{"formula": "ordered Mg0.2Hg0.4Zn0.4Te", "sg": "#44", "case": "(100) face, slab thickness = 8.9 Å", "xc": "HISS", "ionization energy [eV]": 5.77}
{"formula": "Ti-Pt-Zn compound Ti2Pt3Zn", "sg": "#12", "xc": "r²SCAN", "formation energy [eV per atom]": -0.92}
{"formula": "Sc-Pt-Au compound Sc3Pt2Au", "sg": "#123", "case": "neutral missing Pt atom (v_Pt), supercell of 24 atoms", "xc": "r2SCAN+SOC", "remark": "doubtful: the average over energy may be far from the value at the Fermi level itself, and can even change the other way", "density of states within about 0.4 eV of the Fermi level [states/eV per atom]": 0.618}
{"formula": "Ni-Cu-Zn compound NiCu6Zn", "sg": "#123", "case": "substitutional Li impurity at the Cu site (Li_Cu) (site 1 of 2), 1 of 24 replaced", "xc": "HSE", "substitution energy [eV]": -0.14}
{"formula": "La2Ni2O5", "sg": "P42/m", "case": "(110) surface, 9.3 Å film", "xc": "HISS+SOC", "ionization energy [eV]": 4.36}
{"formula": "ordered InAs0.5Sb0.5", "sg": "#129", "case": "(100) face, slab thickness = 8.5 Å", "xc": "mBEEF", "remark": "doubtful: it includes the strain energy of another functional's geometry", "surface energy [J/m²]": 0.29}
{"formula": "Hf-Ir-Pt compound Hf2Ir5Pt", "sg": "#55", "case": "neutral missing Ir atom (v_Ir) (site 3 of 3), 32-atom host supercell, chemical potentials taken from the elemental phases", "xc": "MS-PBEl", "remark": "doubtful: it includes the strain energy of another functional's geometry", "formation energy [eV]": 3.23}
{"formula": "GeSbSe", "sg": "C2/m", "xc": "MACE-MPA-0+D3(BJ) (machine-learned potential)", "bulk modulus [GPa]": 33}
{"formula": "Zr-Co-Al compound Zr2Co3Al", "sg": "#194", "xc": "r2SCAN+rVV10", "density of states within about 0.4 eV of the Fermi level [states/eV per atom]": 0.861}
{"formula": "Hg2SeTe", "sg": "P-4m2", "case": "(100) surface, 11.2 Å film", "xc": "HISS+SOC", "calculated smallest direct gap [eV]": 1.007}
{"formula": "LaCoGe3 (lanthanum cobalt germanide)", "sg": "#107", "xc": "HSE03", "density of states within about 0.2 eV of the Fermi level [states/eV per atom]": 0.296}
{"formula": "NaGaGeO4", "sg": "I-4", "case": "neutral F interstitial, 35-atom cell", "xc": "LDA", "net spin moment of the cell [μB]": 1, "largest spin moment on one atom [μB]": 0.667}